Simulation summary

AlIrSc2 (P4/mmm), neutral scandium vacancy (VSc), pure-element reservoirs, 32-atom supercell by r2SCAN => formation energy 2.48 eV
TaHf3S7Se (P3m1), neutral sulfur vacancy (VS) (site 4 of 7), pure-element reservoirs, 36-atom supercell by r2SCAN+D3(BJ) => formation energy 2.87 eV
Ga2IrHf5 (Fmmm), neutral gallium vacancy (VGa), pure-element reservoirs, 32-atom supercell by PBEsol => formation energy 2.22 eV
In7P6Sb (R3m), neutral phosphorus self-interstitial (P_i), pure-element reservoirs, 42-atom supercell by vdW-DF2 (remark: doubtful: it includes the strain energy of another functional's geometry) => formation energy 2.57 eV
ScSbSeTe2 (P1), neutral scandium vacancy (VSc) (site 3 of 3), pure-element reservoirs, 30-atom supercell by r2SCAN+rVV10 (remark: doubtful: the cell, or its vacuum, may be too small for this result) => formation energy 5.09 eV
FeBaS2O8 (P-3), neutral iron self-interstitial (Fe_i), pure-element reservoirs, 36-atom supercell by r2SCAN+rVV10 (remark: doubtful: it includes the strain energy of another functional's geometry) => formation energy 2.50 eV
Mo5V4 (C2/m), neutral vanadium vacancy (Vac_V) (site 1 of 2), V-rich limit, 36-atom supercell by r2SCAN+rVV10 => formation energy 3.93 eV
MnRb3H5 (I4/mcm), neutral hydrogen vacancy (VH) (1-fold site), pure-element reservoirs, 36-atom supercell by HSE06 (remark: not the ground state; doubtful: the run may have ended in a false, metastable or unconverged electronic or spin state) => formation energy 1.33 eV
Al5Cu2Ag3 (Cm), neutral aluminum vacancy (VAl) (next to 4 Ag, 6 Al and 2 Cu), pure-element reservoirs, 30-atom supercell by r2SCAN (remark: doubtful) => formation energy 0.24 eV
NbTaAl2O8 (C2), neutral aluminum vacancy (VAl) (site 1 of 2), pure-element reservoirs, 24-atom supercell by r2SCAN => formation energy 12.61 eV
La2AgAl7 (P4mm), neutral Ag vacancy, 40-atom cell, from the pure elements by PBEsol => formation energy 1.15 eV
WNbGeSi3 (P4mm), neutral interstitial nitrogen (N_i), pure-element reservoirs, 24-atom supercell by SevenNet-0 (machine-learned potential) => formation energy 1.34 eV
Ga6PAs5 (C2), neutral gallium vacancy (VGa) (site 2 of 3), pure-element reservoirs, 36-atom supercell by r2SCAN => formation energy 3.86 eV
AlGaAs2 (P1), neutral interstitial krypton (Kr_i), pure-element reservoirs, 24-atom supercell by PBEsol => formation energy 5.05 eV
Bi2Pd9Hf (P4/mmm), neutral palladium vacancy (VPd) (site 4 of 4), pure-element reservoirs, 24-atom supercell by PBEsol => formation energy 1.61 eV
Zr3HfN2 (P-3m1), neutral nitrogen vacancy (VN) (next to 6 Zr), pure-element reservoirs, 36-atom supercell by r2SCAN+SOC (remark: doubtful: it includes the strain energy of another functional's geometry) => formation energy 4.12 eV
KIBr2 (R-3m), neutral iodine on the bromine site (IBr), pure-element reservoirs, 28-atom supercell by r2SCAN+D3(BJ) => formation energy 0.27 eV
IrSc2O6 (P42/mnm), neutral scandium on the iridium site (ScIr), pure-element reservoirs, 36-atom supercell by HSE06 (remark: doubtful: it includes the strain energy of another functional's geometry) => formation energy -4.83 eV
SnGa3Co4 (R-3m), neutral cobalt vacancy (VCo) (next to 6 Co, 7 Ga and 1 Sn), pure-element reservoirs, 32-atom supercell by r2SCAN (remark: doubtful) => formation energy 0.01 eV
PtSe (P42/m), neutral platinum self-interstitial (Pt_i), Pt-rich limit, 32-atom supercell by PBEsol => formation energy 2.80 eV
Al4CuAg2 (Imm2), neutral aluminum vacancy (VAl) (next to 2 Ag and 10 Al), pure-element reservoirs, 35-atom supercell by PBEsol => formation energy 0.57 eV
Sn2ZnFeO6 (R3), neutral iron vacancy (VFe), pure-element reservoirs, 40-atom supercell by PBEsol => formation energy 0.09 eV
Pd2Y3Si3 (P21/m), neutral silicon vacancy (VSi) (4-fold site), pure-element reservoirs, 32-atom supercell by PET-OMat-S (machine-learned potential) => formation energy 2.09 eV
Al2B2P3Sb (R3m), neutral antimony on the phosphorus site (SbP) (site 3 of 3), pure-element reservoirs, 32-atom supercell by HSE06 (remark: doubtful: it includes the strain energy of another functional's geometry) => formation energy 0.37 eV